| Crystal | System | Functional | Remark | Result |
|---|---|---|---|---|
| gas-phase dissociative electron attachment e⁻ + Ga(CH2Ph)Cl2 → GaCl2⁻ + CH2Ph | - | B2GP-PLYP-D3(BJ)//ωB97X-D3(BJ) | not checked against measurements; spin-contaminated | thermodynamic energy threshold E_thr at 0 K -0.19 eV |
| NH₃ adsorbed on Cl-terminated Ge(111), with one Cl on each top Ge atom | not dissociated, surface concentration 0.80E14 cm-2 | r2SCAN+rVV10 | not checked against measurements | energy of adsorption, negative when adsorption is favorable -0.14 eV |